When the Sc4Ru3Fe(100) surface [No. 139] (6.7 Å film) is calculated with r2SCAN, the mean NN distance is 2.689 angstrom, the vertical distance between the film's topmost and bottommost nuclei is 4.685 angstrom and the shortest interatomic contact is 2.628 angstrom.